When P42/nmc tetragonal ZrO2 containing 6.25% titanium on the metal sites (ε_xx = ε_yy = -2% referred to the polar phase's (001) plane, this phase's own lowest-energy orientation, one SQS realization, Zr30Ti2O64) is calculated with r²SCAN (remark: the same calculation in r2SCAN+rVV10 missed its lab check), the energy relative to the polar Pca21 film is 14.8 meV per formula unit.